Computed values

1. the gas-phase ligand exchange HfH2(CH3O)2 + AlH3 → HfH3(CH3O) + AlH2(CH3O): ωB97X-D3(BJ) interatomic distance R(Hf-H) of the newly created bond in the first product 1.87 angstrom, BO_Mayer(Hf–H) of the new bond in product 1 0.96, partial atomic charge (Hirshfeld) on Hf in product 1 0.73 e, Al-O bond length in the second product (bond formed by the reaction) 1.69 angstrom, MBO of the newly formed Al–O bond in product 2 1.17, charge on the aluminum centre in the second product by Hirshfeld partitioning 0.56 e
2. gas-phase formation of HfH3Cl and AlH2Cl from HfH2Cl2 and AlH3 via ligand exchange: ωB97X-D3(BJ) interatomic distance R(Hf-H) of the newly created bond in the first product 1.85 angstrom, BO_Mayer(Hf–H) of the new bond in product 1 0.97, partial atomic charge (Hirshfeld) on Hf in product 1 0.72 e, Al-Cl bond length in the second product (bond formed by the reaction) 2.10 angstrom, MBO of the newly formed Al–Cl bond in product 2 1.18, charge on the aluminum centre in the second product by Hirshfeld partitioning 0.52 e